DFT results

B2 BeCo by r2SCAN meta-GGA -> average DOS within approximately ±0.2 eV of the Fermi level 0.866 states/eV per atom, average Fermi velocity 3.739 10⁵ m/s, near-EF spin polarization -63.53 %, maximum site-projected spin moment 0.483 μ_B